crystal; system; method; remark; binding energy (positive if bound) relative to 2 free H atoms (charge +1 before and after) [eV]; binding energy (positive if bound) relative to 2 free H atoms (charge -1 before and after) [eV]; binding energy (positive if bound) relative to 2 free H atoms (Fermi level at mid-gap of amorphous InGaZnO4) [eV]; binding energy (positive if bound) relative to 2 free H atoms (Fermi level at the CBM of amorphous InGaZnO4) [eV]
Ga vacancy with added 2 H near the interface of amorphous SiO2 on amorphous InGaZnO4; 2.6 Å from interface 1 on the amorphous InGaZnO4 side; r²SCAN; "one site in one model; includes a wider rearrangement of the stack; not checked against measurements"; 9.99; 9.78; 9.69; 8.18